Within r2SCAN, Co2CrSi in Fm-3m, #225 is found to have a bulk modulus of 245 GPa.
Within r²SCAN+rVV10, K3Mg3Co5Ir4O24 in P312, #149 is found to have a volume of 14 Å³ per atom.
YZrIrO6 in P21/c was studied in HSE06, where its largest atomic moment equals 0.80 μB, its magnetisation equals 0.00 T and its lead of parallel spins over the best other order equals -27 meV per magnetic atom.
YIn3N4 in P3m1 was studied in r2SCAN, where its density equals 6.54 g/cm³ and its cohesive energy equals 4.30 eV/atom.
TiGe in Pnma, #62 was studied in r2SCAN, where its mass that the first step takes up as H2 equals 1.67 %.
YTiO3 in Cc, #9 was studied in r²SCAN+U, where its calculated least direct gap equals 0.98 eV. Experiment gives YTiO3 (perovskite, Pnma) a band gap of 1.0 eV (Mott insulator).
YSi5 in I4/mmm was studied in r2SCAN, where its calculated band gap equals 0.0 eV.
Within PBEsol+DMFT at 600 K with J = 0.6 eV and a fixed double counting, Hf2Mn3Al in P6_3/mmc, #194 (j: 0.6, double counting: fixed, bands: pbesol, kelvin: 600) is found to have a magnetic ions' share of the states at the poorer edge of the gap by DMFT, taken as 0 if there is no gap or a wide band sets it of 0.00 %.